| Formula | Space group | Theory | Result | expt. |
|---|---|---|---|---|
| cobalt tantalum oxide (CoTaO₄) | I4₁md | r2SCAN+U | shear modulus 104 GPa; Young's modulus (Y) 269 GPa | - |
| NaMn<sub>2</sub>PO | P4mm | a test of r2SCAN's magnetic order (no splitting calculated) | average altermagnetic spin splitting (HSE06) 0.000 eV | - |
| U<sub>3</sub>AsP<sub>3</sub> | Cc | r2SCAN | largest local moment 1.99 μB; volume magnetization μ<sub>0M</sub> 0.47 T; magnitude of the spin polarization at the Fermi level 100 %; ferromagnetic stabilization energy relative to the lowest competing magnetic order 36 meV per magnetic atom | - |
| yellow thallium iodide | - | r2SCANh | calculated band gap 2.98 eV | band gap 2.79 eV |